## WCl5 on alpha-cristobalite SiO2(101) bearing 4.9 surface F per nm², coverage 0.61 × 10¹⁴ cm⁻², molecular state
r2SCAN+rVV10 results
remark: not checked against measurements
adsorption energy (negative if bound): -0.50 eV

## orthorhombic HfO2 in No. 29, brittle cleavage parallel to the (010) crystallographic plane, polar orthorhombic structure, axes b < c < a, cut between atomic planes 0.71 Å apart, with O outermost on both sides
DFT (r2SCAN) results
rigid separation energy (at a rigid opening of 1.4 Å): 4.694 J/m²
rigid separation energy (at a rigid opening of 1.9 Å): 5.323 J/m²
rigid separation energy (at a rigid opening of 2.6 Å): 5.677 J/m²
rigid separation energy (at a rigid opening of 3.6 Å): 5.824 J/m²
rigid separation energy (rigidly separated, far apart): 5.861 J/m²